First-principles data

We ran DFT-PBEsol on hexagonal vanadium diboride ([0001]–[11-20] shear strain: +2.25%) and found that its electronic density of states near the Fermi level (within about 0.2 eV) is 0.391 states/eV per atom, its Fermi velocity averaged over the Fermi surface is 5.030 10⁵ m/s, its Drude plasma energy ħω_p averaged over directions is 6.151 eV, its ⟨ρλ⟩ (orientational average) is 7.161 10⁻¹⁶ Ω m², its ΔE vs. the undeformed cell is 2.912 meV/atom and its stress in shear is 5.436 GPa.

When Au2Ba (space group P6/mmm) is calculated with RPBE, the electronic density of states near the Fermi level (within about 0.2 eV) is 0.307 states/eV per atom and the Fermi velocity averaged over the Fermi surface is 7.097 10⁵ m/s.

We ran DFT-PBEsol on B2 ScRu (space group Pm-3m) and found that its electronic density of states near the Fermi level (within about 0.2 eV) is 0.903 states/eV per atom, its Fermi velocity averaged over the Fermi surface is 5.317 10⁵ m/s, its Drude plasma energy ħω_p averaged over directions is 7.551 eV and its ⟨ρλ⟩ (orientational average) is 6.215 10⁻¹⁶ Ω m².

We ran DFT (LDA) on TaNaP2 (space group R-3m) and found that its electronic density of states near the Fermi level (within about 0.2 eV) is 0.331 states/eV per atom and its Fermi velocity averaged over the Fermi surface is 5.288 10⁵ m/s.

When CuLi2Ge (space group F-43m) is calculated with DFT-PBEsol, the electronic density of states near the Fermi level (within about 0.2 eV) is 0.255 states/eV per atom, the Fermi velocity averaged over the Fermi surface is 9.437 10⁵ m/s, the shear modulus (VRH average) is 47.17 GPa, the Young's modulus (Voigt–Reuss–Hill average) is 114.8 GPa, the elastic tensor component C11 is 99.34 GPa and the elastic tensor component C12 is 51.52 GPa.

We ran DFT-PBE on alpha-titanium (space group P63/mmc) (at 10 GPa) and found that its electronic density of states near the Fermi level (within about 0.2 eV) is 1.006 states/eV per atom and its Fermi velocity averaged over the Fermi surface is 2.703 10⁵ m/s.

We ran DFT-PBE on NbSiAs (space group P4/nmm) (-2% (001) biaxial strain) and found that its electronic density of states near the Fermi level (within about 0.2 eV) is 0.220 states/eV per atom, its ΔE vs. the undeformed cell is 14.10 meV/atom and its half-trace of the in-plane stress tensor (compression negative) is -7.244 GPa.

As measured, Pt (Fm-3m) has a plasma energy of 6.6 eV (300 K, infrared Drude fit). When fcc platinum is calculated with DFT-PBE, the electronic density of states near the Fermi level (within about 0.2 eV) is 1.873 states/eV per atom, the Fermi velocity averaged over the Fermi surface is 4.070 10⁵ m/s, the Drude plasma energy ħω_p averaged over directions is 8.545 eV and the ⟨ρλ⟩ (orientational average) is 3.565 10⁻¹⁶ Ω m².

We ran PW91 on CdTi2 (space group I4/mmm) (+1.6% biaxial strain in (001), no Poisson relaxation) and found that its electronic density of states near the Fermi level (within about 0.2 eV) is 0.667 states/eV per atom and its Fermi velocity averaged over the Fermi surface is 2.687 10⁵ m/s.

We ran WC on rock salt cadmium monoxide (at 2 GPa) (remark: doubtful) and found that its electronic density of states near the Fermi level (within about 0.2 eV) is 0.043 states/eV per atom.

We ran DFT-PBE on SnGe (space group F-43m) (-0.8% biaxial strain in the (001) plane) and found that its electronic density of states near the Fermi level (within about 0.2 eV) is 0.052 states/eV per atom, its ΔE vs. the undeformed cell is 0.945 meV/atom and its half-trace of the in-plane stress tensor (compression negative) is -0.632 GPa.

When hcp La (space group P63/mmc) (-1.5% biaxial strain in the (10-10) plane) is calculated with DFT-PBEsol, the electronic density of states near the Fermi level (within about 0.2 eV) is 1.742 states/eV per atom, the Drude plasma energy ħω_p averaged over directions is 5.416 eV, the ⟨ρλ⟩ (orientational average) is 8.052 10⁻¹⁶ Ω m², the ΔE vs. the undeformed cell is 3.264 meV/atom and the half-trace of the in-plane stress tensor (compression negative) is -0.975 GPa.

We ran revPBE on WHfSi (space group P3m1) and found that its electronic density of states near the Fermi level (within about 0.2 eV) is 0.469 states/eV per atom and its Fermi velocity averaged over the Fermi surface is 3.507 10⁵ m/s.

When HfZr2CN2 (space group I4/mmm) is calculated with DFT-PBE, the electronic density of states near the Fermi level (within about 0.2 eV) is 0.254 states/eV per atom.

We ran DFT (LDA) on NaCl-type scandium monoantimonide (-1% (110) biaxial strain) and found that its electronic density of states near the Fermi level (within about 0.2 eV) is 0.185 states/eV per atom and its Fermi velocity averaged over the Fermi surface is 6.854 10⁵ m/s.

When NiAs-type scandium monotelluride (space group P63/mmc) is calculated with optB88-vdW, the electronic density of states near the Fermi level (within about 0.2 eV) is 0.803 states/eV per atom and the Fermi velocity averaged over the Fermi surface is 3.294 10⁵ m/s.